| crystal | symmetry | case | method | remark | result | measured |
|---|---|---|---|---|---|---|
| La$_2$PdPtGa$_2$N$_2$ | P2$_1$/m, no. 11 | superlattice with 2/2 periodicity | r2SCAN | - | energy of formation -1.1 eV/atom | - |
| epsilon-TiO | - | - | PBEsol+DMFT | - | largest lasting moment of a d shell in the paramagnet 0.016 μB; largest instantaneous moment of a d shell 1.475 μB; mass enhancement of the quasiparticles 1.220 | - |
| Co4Ag2AlSn | P4/mmm | 1 + 1 superlattice | PBEsol | - | net moment 0.5 μB/atom | - |
| YPt2Pb | P63/mmc | - | r2SCAN | - | energy of formation -0.9 eV/atom | - |
| Mg$_2$SiAl$_2$ | P2/m, no. 10 | - | PBEsol | - | calculated band gap 0.0 eV | - |
| Ti$_3$Nb$_3$Si$_2$ | Pmm2, no. 25 | superlattice with 1/1 periodicity | TPSS | - | reflectance at 589 nm 57.71 %; refractive index at 589 nm 3.682; extinction coefficient at 589 nm 3.592; refractive index at 193 nm 1.587; extinction coefficient at 193 nm 2.417 | - |
| Hf$_2$ZrN | Cmmm, no. 65 | - | r2SCAN | - | density of states within about 0.4 eV of the Fermi level 0.489 states/eV per atom | - |
| TaMoRh$_2$ | P4/mmm, no. 123 | superlattice with 1/1 periodicity | PBEsol | - | bulk modulus 278 GPa | - |
| Pd$_2$Pt$_2$SiGe | P3m1, no. 156 | superlattice with 1/1 periodicity | PET-OMat-S (machine-learned potential) | - | energy of formation -0.6 eV/atom | - |
| CaCdP | C2/m, no. 12 | - | r2SCAN | - | energy of formation -0.8 eV/atom | - |
| tetragonal CaSi$_2$ | - | - | mTASK | - | density of states within about 0.4 eV of the Fermi level 0.219 states/eV per atom | - |
| zinc-blende CdSe | F-43m | - | PBEsol | - | density 5.626 g/cm³; mean distance to the nearest neighbour 2.637 Å; lattice constant a 6.091 Å; mean distance from Cd to its 4 nearest neighbours 2.637 Å | density = 5.66 g/cm³ (zinc blende), a = 6.07 Å (cubic) |
| Cr$_3$Mo$_3$Ge$_2$ | R32, no. 155 | superlattice with 1/1 periodicity | HSE06 | - | energy of formation 0.3 eV/atom | - |
| MnPdAl$_2$ | P4/mmm, no. 123 | - | PBEsol+DMFT | - | largest lasting moment of a d shell in the paramagnet 2.146 μB; largest instantaneous moment of a d shell 2.679 μB | - |
| Cs$_2$NiRhS$_4$ | P2/m, no. 10 | superlattice with 1/1 periodicity | SOGGA | - | net moment 0.1 μB/atom | - |
| CaRu$_2$Ni$_3$ | P6/mmm, no. 191 | - | TPSS | - | net moment 0.5 μB/atom | - |
| orthorhombic Ga4InAlAu2La2 | Pmm2 | 1/1 superlattice | MACE-MPA-0 (machine-learned potential) | - | bulk modulus 75 GPa | - |
| tetragonal perovskite KNbO$_3$ | - | - | r2SCAN+rVV10 | - | reflectance at 589 nm 17.54 %; refractive index at 589 nm 2.441; extinction coefficient at 589 nm 0.000; refractive index at 193 nm 0.861; extinction coefficient at 193 nm 1.080 | KNbO3 (Amm2): refractive index = 2.3 |
| LaCoSiP | P4/nmm, no. 129 | - | r2SCAN | - | volume 19 Å³/atom | - |
| Hf$_2$ZrTiC$_2$Si$_2$ | Pm, no. 6 | superlattice with 1/1 periodicity | SevenNet-l3i5 (machine-learned potential) | - | shear modulus (Hill average) 90.85 GPa; Young's modulus (Hill average) 229.2 GPa; highest zone-centre vibration of the computed cell 583.0 cm⁻¹; Poisson's ratio (Hill average) 0.261; longitudinal speed of sound in a polycrystal 5.853 km/s; transverse speed of sound in a polycrystal 3.328 km/s | - |
| PtSi$_2$ | Fm-3m, no. 225 | - | PBEsol | - | density of states within about 0.4 eV of the Fermi level 0.302 states/eV per atom | - |
| MoP | Pnma, no. 62 | - | rMS-RPBEl | doubtful: it includes the strain energy of another functional's geometry | energy of formation -0.5 eV/atom | - |
| CuAuS$_2$F$_2$ | P2/c, no. 13 | superlattice with 2/2 periodicity | HISS+SOC | - | density of states within about 0.4 eV of the Fermi level 0.212 states/eV per atom | - |
| CaRu2SiGe | I4mm | - | SevenNet-l3i5 (machine-learned potential) | - | shear modulus (Hill average) 45.06 GPa; Young's modulus (Hill average) 119.8 GPa; elastic constant C11 196.2 GPa; elastic constant C12 84.32 GPa; elastic constant C13 82.61 GPa; elastic constant C33 161.6 GPa | - |